Computed values

compound	symmetry	case	method	result
magnesium indium phosphide MgIn2P2	P63/mmc, No. 194	-	HSE06	density of electronic states g(E) within roughly 0.2 eV on either side of the Fermi level 0.023 states/eV per atom
intermetallic LuAgZn2	Fm-3m, No. 225	-	HISS+SOC	density of electronic states g(E) within roughly 0.2 eV on either side of the Fermi level 0.299 states/eV per atom; average Fermi velocity 8.103 10⁵ m/s
intermetallic Mg2GaAl2	P2/m, No. 10	-	r²SCAN	density of electronic states g(E) within roughly 0.2 eV on either side of the Fermi level 0.363 states/eV per atom; intraband plasma frequency ω_p (isotropic average) 8.999 eV; direction-averaged ρλ 7.977 10⁻¹⁶ Ω m²
NbWGe2Si2	P4mm, No. 99	-	HSE06	density of electronic states g(E) within roughly 0.2 eV on either side of the Fermi level 0.197 states/eV per atom
intermetallic MnNi5	Cmmm, No. 65	keeping the TaNi5 lattice	r²SCAN	density of electronic states g(E) within roughly 0.2 eV on either side of the Fermi level 0.718 states/eV per atom; spin polarisation in the vicinity of the Fermi level -55.01 %; largest single-site spin moment (m_max) 3.711 μB
WNbS2Se2	P-6m2	-	SCAN	density of electronic states g(E) within roughly 0.2 eV on either side of the Fermi level 0.429 states/eV per atom
C15 TaV2	-	+0.8% isotropic strain within the (111) plane	SCAN+rVV10	density of electronic states g(E) within roughly 0.2 eV on either side of the Fermi level 1.443 states/eV per atom; strain energy E_s 0.293 meV per atom; average in-plane stress (tensile positive) 0.875 GPa
intermetallic Ti3In2	R-3m, No. 166	-	WC	density of electronic states g(E) within roughly 0.2 eV on either side of the Fermi level 0.953 states/eV per atom; spin polarisation in the vicinity of the Fermi level -29.39 %; largest single-site spin moment (m_max) 0.492 μB
intermetallic Ti4IrCu3	P4mm, No. 99	-	vdW-DF-cx	density of electronic states g(E) within roughly 0.2 eV on either side of the Fermi level 0.704 states/eV per atom
SiPb	Iba2	-	PBEsol	density of electronic states g(E) within roughly 0.2 eV on either side of the Fermi level 0.304 states/eV per atom
W5Al	P4/mmm	-	r²SCAN	density of electronic states g(E) within roughly 0.2 eV on either side of the Fermi level 0.925 states/eV per atom
intermetallic Ni7Cu	Fm-3m, No. 225	-	SCAN	density of electronic states g(E) within roughly 0.2 eV on either side of the Fermi level 1.063 states/eV per atom; spin polarisation in the vicinity of the Fermi level -75.07 %; largest single-site spin moment (m_max) 0.752 μB